Be2Si2AsP3 in C2, T/K = 600 / r2SCAN / frequency below which heat is carried in 100 nm grains (50%): 118 cm-1 / frequency below which heat is carried in 100 nm grains (90%): 224 cm-1
InAl2P3 in Cc, at 600 K / r2SCAN / frequency below which heat is carried in 100 nm grains (50%): 72 cm-1 / frequency below which heat is carried in 100 nm grains (90%): 208 cm-1